Computed values

1. MgLaSi2 in I4_1/amd, #141, (110) slab, 6.0 Å thin film: PBEsol work function 3.57 eV